First-principles data

* ordered Zr0.25Ti0.75Te2, neutral missing Te atom (v_Te) (next to 2 Ti and 1 Zr) in a sheet, 36-site supercell: GGA-PBEsol work function 4.77 eV
* Cu2Sb3 [R-3c], (10-11) surface, 11.2 Å film: r²SCAN work function 4.46 eV
* (11-20)-oriented GeSi6C surface [R3m, #160], 7.4 Å slab: r2SCAN+SOC work function 5.06 eV
* SnAs (tin monoarsenide) [P63/mmc, #194], (10-10) slab, 10.3 Å slab: HISS work function 5.02 eV
* Ba2Au6AgZn [C2/m], (010) surface, 6.9 Å film: GGA-PBEsol work function 4.03 eV
* Zr3TiTe8 [R-3m], sheet, 1 layer: rVV10 work function 5.02 eV
* ordered Ga0.5Al0.5Se, Bi dopant on a Se site (Bi_Se) (next to 3 Ga) in a sheet, x_Bi = 12.5%: r²SCAN (remark: doubtful) work function 5.05 eV
* Ti2SbTe2 [R-3m], sheet, 1 layer: HSE06+D3(BJ) work function 4.69 eV
* CoSb2O3Br2, Pb dopant on a Sb site (Pb_Sb) in a sheet, x_Pb = 12.5%: vdW-DF2 (remark: not the ground state; doubtful) work function 6.03 eV
* (11-20)-oriented La2AgIn3 surface [P3m1, #156], 7.3 Å slab: r²SCAN work function 3.63 eV
* (001)-oriented LaPb surface [I41/amd, #141], 16.6 Å slab: GGA-PBEsol work function 2.98 eV
* Ru (ruthenium metal), (10-11) slab, 8.2 Å slab: DFT-LDA work function 5.30 eV; vs experiment: Ru (hcp, P63/mmc): work function 4.71 eV (298 K)
* (100)-oriented Ti5In2Sn surface [I4/mmm, #139], 4.1 Å slab: HISS work function 4.31 eV
* (010)-oriented RhCoCuAl3 surface [Amm2, #38], 8.3 Å slab: MS-B86bl work function 4.68 eV
* (110)-oriented Cr2Rh3Zn surface [P4/mmm, #123], 4.2 Å slab: r²SCAN (remark: doubtful) work function 4.58 eV
* InSe2, neutral missing In atom (v_In) in a sheet, 24-site supercell: MS0 (remark: doubtful) work function 5.50 eV
* TiPt, (110)-oriented film, around 8 Å in thickness: HISS work function 4.39 eV
* (110)-oriented Ta5RhPt4 surface [P4/mmm, #123], 7.9 Å slab: r2SCAN+SOC work function 4.61 eV
* (100)-oriented ZrIrAs surface [Imm2, #44], 4.1 Å slab: mBEEF work function 4.47 eV
* CoNi5 [P4/mmm], (110) surface, 6.9 Å film: r²SCAN work function 4.86 eV
* (101)-oriented CuSn4 surface [P4/nbm, #125], 8.6 Å slab: r2SCAN+SOC work function 4.12 eV
* Sc5GeTe5 [C2/m], (100) surface, 12.1 Å film: r²SCAN work function 4.00 eV
* (101)-oriented Ti6C2N surface [P42/mnm, #136], 8.7 Å slab: HSE work function 3.31 eV
* Y5Te, (110) film, about 13 Å thick: v2-sregTM work function 3.07 eV
* (11-20)-oriented Sr2NiCuP2 surface [P-6m2, #187], 4.0 Å slab: AM05 work function 2.46 eV
* ZrBi [P213], (001) surface, 5.8 Å film: r²SCAN work function 4.40 eV
* (010)-oriented TaRuSi surface [Pnma, #62], 7.7 Å slab: GGA-PBEsol work function 4.77 eV
* (010)-oriented Hf3NbCN2 surface [Imm2, #44], 11.3 Å slab: GGA-PBEsol work function 3.24 eV
* (10-10)-oriented MnCo surface [P-3m1, #164], 4.2 Å slab: AM05 (remark: doubtful) work function 4.46 eV
* (10-10)-oriented Ti3Rh4Au surface [R-3m, #166], 5.0 Å slab: r²SCAN work function 4.15 eV
* (110)-oriented ScTiO surface [P4/nmm, #129], 8.9 Å slab: LDA+U work function 3.42 eV
* (0001)-oriented IrRh3Cu3 surface [P63/m, #176], 8.6 Å slab: r2SCAN+SOC work function 5.08 eV